First-principles data

| crystal | symmetry | case | theory | remark | result |
|---|---|---|---|---|---|
| HfO2:Sc (Pca2₁, 12.5% cation-site substitution, 3.12% of O sites vacant for charge balance) | - | cell and ions relaxed to zero stress, single Hf28Sc4O62 SQS cell | r2SCAN+rVV10 | not checked against measurements | ⟨ε∞⟩ 4.67 |
| amorphous 3:1:1 indium-gallium-zinc oxide | - | Zn atom (bonded to 5 O; 3.35 Å from the defect) at an O vacancy (charge +2; the missing O was bonded to 2 In and 2 Zn; nearest metals In at 2.0 Å, Zn at 2.3 Å, Zn at 2.3 Å, In at 3.0 Å and Zn at 3.4 Å) | DFT-r2SCAN | not checked against measurements; a learned potential made the glass; includes a lasting rearrangement of the glass; without the cell's charged background, about 0.2 eV higher per unit of positive charge; with the core hole its sign may differ | initial-state Zn 1s binding energy relative to the average for zinc in the defect-free film 0.18 eV; ΔEB(Zn 1s, initial state) with respect to the same site in the defect-free cell 0.04 eV |
| gas-phase silylation Ir(acac)(CO)2 + SiHCl3 → Ir(SiCl3)(CO)2 + Hacac | - | Hacac: acetylacetone (enol), acac: acetylacetonate | ωB97X-D3(BJ) | - | entropy change at 298 K and 1 bar from the separated reactants to the singlet activated complex of step 1 of 2 -175.0 J/(mol K); zero-point energy contribution to the transition-state enthalpy relative to the separated reactants (singlet pathway, step 1 of 2) -1.6 kJ/mol |
| amorphous 3:1:2 indium-gallium-zinc oxide | - | Zn atom (bonded to 4 O; 3.16 Å from the defect) at interstitial H (charge +1; as a hydroxyl; nearest metals Zn at 2.4 Å, In at 2.5 Å, Ga at 2.6 Å, Ga at 2.9 Å and In at 2.9 Å) | LAK on r2SCAN geometries | such values missed their lab check; a learned potential made the glass; includes a lasting rearrangement of the glass | ⁶⁷Zn C_Q -20.4 MHz |
| a-SiO2 slab with 4.1 surface OH per nm² | - | reaction [CHO2]* + Ru(tmm)(CO)3 → [CHO2]Ru(tmm)(CO)2* + CO (Ru(tmm)(CO)3 = tricarbonyl(trimethylenemethane)ruthenium) at a full inhibitor layer of HCOOH (bound by HCOOH + OH* → CHO2* + H2O; 4.1 per nm²), lateral cell area: 1.45 nm² | optB88-vdW//r2SCAN+rVV10 | not checked against measurements; one patch of a glass that a learned potential made; the separated products may be too high; the slab has a lower form | ΔE, separated reactants → separated products 1.12 eV |
| beta-Si3N4 | - | O on the N site paired with Al on the Si site, charge 0, on the N site with 3 Si at 1.73 Å, atom: N with 2 Si at 1.69 to 1.70 Å and 1 Al at 1.81 Å, 1.8 Å from the defect | r2SCAN ΔSCF | such values missed their lab check | N 1s XPS chemical shift vs. the equivalent site in the defect-free crystal -0.76 eV; N 1s XPS chemical shift vs. the mean of all nitrogen sites in the defect-free crystal -0.66 eV; initial-state N 1s binding-energy shift with respect to the corresponding site in the pristine crystal -0.80 eV; core-hole screening component of the nitrogen 1s XPS chemical shift vs. the same crystallographic site in the defect-free crystal 0.04 eV |
| InCl2⁻ + NH3 channel of dissociative attachment to InCl2(NH3) in the gas phase | - | - | CCSD(T)//ωB97X-D3(BJ) | not checked against measurements | thermochemical onset at 0 K -2.47 eV |
| [Ge(C2H2O3)(OH)2(H2O)] dissolved in water | - | trigonal bipyramidal, singlet, ligand bound by 1 alcohol O and 1 carboxyl O; ligand, in any protonation state: glycolate | B3LYP-D4/C-PCM with no outer waters | - | highest harmonic frequency 3789 cm-1 |
| Sb6 cluster adsorbed on the bare TiN(111) surface with Ti termination | - | lowest-energy non-flat-lying structure | DFT-PBEsol | the slab's magnetism may be an artefact | d_min(Sb-Sb) in the cluster 2.83 angstrom; shortest bond length to surface Ti 2.63 angstrom; cluster net charge from Bader analysis -2.62 e; μ_spin(cluster), Hirshfeld 0.0 μB; adhesion energy relative to the free cluster frozen in its supported geometry (positive = bound) 13.13 eV |
| electron attachment to an isolated MoO2(NH2)2 molecule with dissociation into neutral MoO2(NH2) and the NH2⁻ anion | - | - | B2GP-PLYP-D3(BJ)//ωB97X-D3(BJ) | not checked against measurements | thermochemical onset at 0 K 3.22 eV |
| zinc-blende phase of Al0.67Sc0.33N in which beryllium substitution for 6.25% of the cations is compensated by vacancies on 2.08% of the nitrogen sublattice | - | cell and ions relaxed to zero stress, single Al29Sc16Be3N47 SQS cell | r2SCAN+rVV10 | not checked against measurements | total energy relative to the wurtzite structure 112.1 meV per formula unit |
| a-InGaO (In:Ga = 3:1) | - | O atom (bonded to 4 In at 2.13 to 2.59 Å), quenched sample no. 1, free of defects | HSE06 on r2SCAN geometries | such values missed their lab check; a learned potential made the glass | nuclear quadrupole coupling constant C_Q of ¹⁷O 4.12 MHz |
| fluorine-on-oxygen substitutional defect in InGaZnO4 (amorphous, low density, 5.24 g/cm³) | - | relative to half a molecule each of F2 and O2, electron chemical potential at the CBM, O site with original nearest neighbours Ga at 1.81, 1.86 Å and Zn at 2.00 Å | HSE06 (relaxed in HSE06) | a learned potential made the glass; not checked against measurements; one site in one model | formation energy at charge +1 -0.96 eV; formation energy at charge -1 0.10 eV |
| amorphous 2:1:2 indium-gallium-zinc oxide | - | O atom (neighbours In at 2.05 Å (which has 4 O), Zn at 2.06 Å (4 O), In at 2.16 Å (5 O), In at 2.38 Å (6 O); 2.68 Å from the defect) at interstitial H (charge 0; as H on metal; nearest metals Zn at 1.7 Å, Ga at 3.0 Å, Zn at 3.4 Å, In at 3.4 Å and In at 3.5 Å) | DFT-r2SCAN | a learned potential made the glass; the structure isn't a minimum in HSE06; this form is never the stable one in HSE06 | spin-up minus spin-down s-electron count in the atomic PAW sphere 0.004 electrons; p component of the local spin magnetization in the PAW sphere 0.075 electrons |
| clean CoSi2(111) surface with Si–Co–Si trilayer termination | - | Ta atom (in C8H24N4Ta; bonded to 4 N, and to Co and Si of the surface) of reacted Ta(NMe2)5 (split into C8H24N4Ta (on Co and Si) and C2H6N (on Si)), surface coverage 0.91 nm⁻² | r2SCAN ΔSCF on r2SCAN+rVV10 geometries | not checked against measurements; other products may be lower; less sure for a transition metal in a compound | core-level Ta 4f7/2 binding-energy shift (relative to Ta bonded to 5 N in gaseous Ta(NMe2)5, after adding the adsorbate-free surface's work function) 0.14 eV; initial-state part of the Ta 4f7/2 shift (relative to Ta bonded to 5 N in gaseous Ta(NMe2)5, after adding the adsorbate-free surface's work function) 2.84 eV; final-state (screening) part of the Ta 4f7/2 shift (relative to Ta bonded to 5 N in gaseous Ta(NMe2)5, after adding the adsorbate-free surface's work function) -2.70 eV |
| one Sn atom in Pd(100) (substitutional site, top surface layer) | - | - | rev-vdW-DF2 | - | Δz of Sn from the topmost clean-surface atoms (positive outward) 0.14 angstrom; distance of Sn from the ideal lattice position 0.14 angstrom; d_min(Sn–Pd) 2.77 angstrom; Bader charge of the tin atom 0.71 e; largest atomic displacement in the host lattice 0.04 angstrom |
| reaction Mo(CH2CHCH2)Cp(CO)2(g) + 8 NH3(g) → Mo(s) + 8 HCN(g) + 2 CO(g) + 13 H2(g) | - | - | ωB97M-V with measured sublimation enthalpies | this method missed its lab check | ΔrH(298 K) 14.56 eV |
| the gas-phase dissociation BCl3(OH2)⁺ → BCl3 + H2O⁺ | - | - | ωB97M-V//ωB97X-D3(BJ) | not checked against measurements | dissociation energy at 0 K 2.50 eV |
| SiMe3Cl adsorbed on bare monoclinic HfO2(001) | - | coverage 0.95 per nm², intact | rev-vdW-DF2//r2SCAN+rVV10 | not checked against measurements; the surface is metastable, as it has a lower form; at best metastable, as a reacted form is lower in r2SCAN+rVV10; a bond of the surface opens | adsorption energy E_ads (negative = exothermic) -1.12 eV |
| gas-phase electron-impact dissociative ionization e + AsO(OH)2 → As(OH)2⁺ + O + 2e | - | - | CCSD(T)//ωB97X-D3(BJ) | not checked against measurements | thermochemical onset at 0 K 11.12 eV |
| a-Ta2O5 slab with 4.7 surface OH per nm² | - | HfCl4 adsorbed on a full inhibitor layer of ethanol (bound by EtOH + OH* → C2H5O* + H2O; 4.7 per nm²), less one molecule per cell,, surface cell area 1.27 nm², p = 10 Pa | transition-state theory on r2SCAN+rVV10 | not checked against measurements; one patch of a glass that a learned potential made; the slab has a lower form; with estimated vibrations | log10 of the equilibrium site occupancy (fraction of sites) by the intact molecule at 250 °C, neglecting reactions -0.4 |
| ZnO | - | N interstitial, charge 0, Cs symmetry, local vibrational mode: the highest of 3, mainly a stretch of O-N | DFT-r2SCAN | its lab check passed, but had no case like this | isotopic shift in harmonic frequency on replacing the defect's ¹⁴N with ¹⁵N -20.3 cm-1; harmonic wavenumber shift Δν for ¹⁸O-for-¹⁶O substitution at one oxygen atom 1.37 Å from the defect's nitrogen -27.5 cm-1 |
| rhombohedral Sb2Te3 | R-3m | S on Te's site, on the 6c site with 3 Sb neighbours at a mean 3.00 Å | DFT-HSE06 | this method missed its lab check | only stable charge state q 0.00 e |
| a shorted capacitor of wurtzite Al0.67Sc0.33N (0001) between Hf-ended HfN(111) electrodes | - | 8 cation planes thick, ordered alloy with zigzag chains of the rarer cation, rock-salt HfN strained to fit the film, abrupt single-domain model | PBEsol with a finer k-mesh on r2SCAN+rVV10 geometries | the same calculation in r2SCAN+rVV10 missed its lab check; a band edge is near the Fermi level in r2SCAN+rVV10, so carriers may spill into the film; includes any change in the interface's bonding | n-type SBH difference between polarization states (away from minus toward the electrode) 0.40 eV |
| clean (111) surface of copper | - | C atom (bonded to 3 H and N; one of 2 alike) of intact adsorbed SiMe3(NMe2), surface coverage 1.14 nm⁻² | RPBE ΔSCF on r2SCAN+rVV10 geometries | not checked against measurements | C 1s core-electron binding energy shift (ΔCEBE) from C with 3 H and one N as bonded neighbours in an isolated DMATMS molecule, adsorbate-free work function added -0.92 eV |
| isolated He⁰–Na⁰ atom pair | - | lowest-lying state found, unrestricted orbitals | scalar-relativistic r2SCAN | - | ⟨S^2⟩ at 1.2 Å separation 0.75; ⟨S^2⟩ at 1.3 Å separation 0.75; ⟨S^2⟩ at 1.4 Å separation 0.75; ⟨S^2⟩ at 1.5 Å separation 0.75; ⟨S^2⟩ at 1.6 Å separation 0.75; ⟨S^2⟩ at 1.8 Å separation 0.75 |
| Si | - | O interstitial paired with S on a lattice site, charge 0, Cs symmetry, atom: the defect's O, with 2 Si as neighbours | DFT-r2SCAN | - | Einstein wavenumber ν̃_E in the stiffest direction with the remaining atoms held fixed 829 cm-1; single-atom vibrational frequency along the axis of intermediate stiffness with all other atoms frozen 300 cm-1; lowest principal Einstein frequency of the atom with the rest of the lattice held fixed 184 cm-1 |
| the reaction SiBr2I2* → SiBr2I* + I* on Si-terminated tetragonal MoSi2(112) | - | - | optB88-vdW//rev-vdW-DF2 | the same calculation in rev-vdW-DF2 missed its lab check; an adsorbate has partly split | barrier height from the adsorbed reactant to the transition state 0.50 eV |
| α-Al2O3 | - | Pt on the Al site, [defect] = 1×10²⁰ cm⁻³, q = +1, ignoring scattering from mobile carriers | r2SCAN + T-matrix and Boltzmann transport | this method missed its lab check on dopants that give free carriers | mean phonon-defect scattering rate at 2 THz (mass perturbation only) 5.0 ns⁻¹; mean phonon-defect scattering rate at 3 THz (mass perturbation only) 91 ns⁻¹; mean phonon-defect scattering rate at 4 THz (mass perturbation only) 570 ns⁻¹; mean phonon-defect scattering rate at 6 THz (mass perturbation only) 82 ns⁻¹; mean phonon-defect scattering rate at 8 THz (mass perturbation only) 69 ns⁻¹; mean phonon-defect scattering rate at 12 THz (mass perturbation only) 43 ns⁻¹ |
| aqueous cleavage of the Si-O bond of Si(OSi(OH)3)(OH)2-OSi(OH)3 (a cluster model of SiO2) by water | - | 3 additional explicit water molecules, pure water, associative mechanism | ωB97M-V/C-PCM//B3LYP-D4 | this method missed its lab check; in ωB97M-V/SMD it lies below a neighboring minimum, so is no barrier from that side | free energy of TS1 with respect to the isolated reactants at 25 °C (Si–O formation with 2 H transfers) 80.7 kJ/mol; ΔG‡(TS2, H transfer) measured from the separated reactants at 25 °C 76.8 kJ/mol |
| the reaction 7/4 NiSi2(s) + SiH3N(CH3)2(g) → 1/4 Si3N4(s) + 7/4 NiSi(s) + 2 SiC(s) + 9/2 H2(g) | - | - | optB88-vdW//rev-vdW-DF2 | not checked against measurements | electronic contribution to the reaction energy -2.39 eV; free energy change of the reaction at 200 °C, 1 bar of each gas -4.60 eV; free energy change of the reaction at 300 °C, 1 bar of each gas -4.91 eV; free energy change of the reaction at 400 °C, 1 bar of each gas -5.24 eV |
| B in place of Al paired with O in place of N at the 180° domain wall on (10-10) in wurtzite AlN | - | the zigzag inversion boundary IDB*, charge +1, defect at (0.333, 0.667, 0) and (0.333, 0.667, -0.5) of the non-polar parent's cell, one defect per 93 Å² of wall, wall moving held flat | r2SCAN on r2SCAN+rVV10 geometries | not checked against measurements | ΔE‡ for motion of the undefected domain wall, same area of wall 3.110 eV |